Calculations on the gas-phase reaction Al(iPr-amd)(CH3)2 → Al(CH3)3 + CH3CH(CH3)NCNCH(CH3)CH3 (iPr-amd: N,N'-diisopropylacetamidinate) with transition-state theory on CCSD(T)//PBE0-D3(BJ) with Lindemann falloff (remark: the same calculation in ωB97M-V missed its lab check on main-group rates; the saddle lies below the separated products; a bond opens before this saddle, over an unknown barrier) yield a log10 of an upper bound on the rate constant in s⁻¹ at 300 °C, in 100 Pa of N2 of -9.6.

Calculations on the reaction C3H7Cl2Si* + H2 → C3H8Cl2Si + H* at a full inhibitor layer of trichloro(propyl)silane (bound by Si(nPr)Cl3 + H* → SiC3H7Cl2* + HCl; 2.6 per nm²) on a-Si3N4 surface bearing 4.3 NH2 groups and 4.3 NH groups per nm² (1.16 nm² cell) with ωB97M-V//r2SCAN+rVV10 (remark: r2SCAN+rVV10 missed its lab check on layers' densities and losses; its edge-sharing tetrahedra may be unusually reactive; one patch of a glass that a learned potential made; the slab has a lower form) yield an energy change of reaction from isolated reactants to adsorbed products of 0.59 eV, a reaction energy from the separated reactants to the separated products of 1.33 eV and an energy required to desorb the gaseous product of 0.74 eV.

Calculations on the reaction O-H* + O-SiHCl2* → (O)2SiHCl* + HCl (later ligand exchange; following O-H* + SiHCl3 → O-SiHCl2* + HCl; the grafted Si is bonded to one O of the surface) on amorphous SiO2 with a surface OH concentration of 4.1 per nm² (1.45 nm² cell) with rev-vdW-DF2//r2SCAN+rVV10 (remark: not checked against measurements; one patch of a glass that a learned potential made) yield an E_rxn to fully separated products of 0.32 eV, a reaction energy to the adsorbed products, before desorption of -0.02 eV and an energy of desorption of the gaseous product of 0.34 eV.

With HSE06 on r2SCAN geometries, we obtain for an In atom (neighbours O at 2.09, 2.12, 2.16, 2.16 and 2.21 Å; nearest metal Ga at 3.00 Å; 4.37 Å from the defect) at interstitial H (charge 0; as H on metal; nearest metals Zn at 1.7 Å, Zn at 1.8 Å, In at 3.0 Å, Zn at 3.1 Å and Ga at 3.5 Å) in low-density a-InGaZnO4 (ρ = 5.24 g/cm³) (remark: a learned potential made the glass; the structure isn't a minimum in HSE06; this form is never the stable one in HSE06) a s contribution to the local spin moment in the PAW sphere of -0.002 electrons, a p component of the local spin magnetization in the PAW sphere of 0.001 electrons and a d-orbital spin population in the atom's PAW sphere of 0.002 electrons.

Calculations on TiN(100), initially unterminated, after 1.4 N/nm² were exchanged for 3 Cl each (0.71 nm² cell) with rev-vdW-DF2//r2SCAN+rVV10 yield a work function (WF) of 5.30 eV and a ΔΦ relative to the unmodified surface of 2.11 eV.

Calculations on wurtzite-structure AlN with 16.7% of its cation sites occupied by Lu ((0001) film at +2% biaxial strain, one quasi-random Al40Lu8N48 cell, single domain) with r2SCAN (remark: not checked against measurements) yield a second-order elastic constant C11 of 308 GPa, a second-order elastic constant C12 of 118 GPa, a second-order elastic constant C13 of 114 GPa, a second-order elastic constant C33 of 249 GPa and a second-order elastic constant C44 of 114 GPa.

Calculations on an O atom (bonded to 4 In; 2.44 Å from the defect) at an O vacancy holding two H (charge 0; as two H on metals; the missing O was bonded to 3 In and 1 Ga; nearest metals In at 2.2 Å, In at 2.2 Å, In at 2.2 Å, Ga at 2.3 Å and In at 3.1 Å) in a-InGaZnO (In:Ga:Zn = 4:1:1) with r2SCAN (remark: not checked against measurements; a learned potential made the glass; with the core hole its sign may differ) yield an initial-state O 1s core-level binding energy shift relative to the O average in the defect-free film of -0.08 eV and an initial-state contribution to the O 1s binding energy shift, referenced to the same atom with no defect present of 0.01 eV.

With HSE06, we obtain for the polar Pca2₁ phase of ZrO2 with 3.12 cat.% Mg and 3.12 cat.% Mo (stress-free, one quasi-random Zr30MgMoO64 cell) (remark: not checked against measurements) an a-axis lattice constant of 5.296 Å, a cell parameter b of 5.052 Å and a c lattice parameter of 5.084 Å.